Computed values

Crystal; Space group; Functional; Formation energy [eV per atom]
Ba2CaPbTe4; P2/m; LDA; -1.38
Ga3Al2P2Bi3; R3m; MACE-MPA-0 (machine-learned potential); -0.10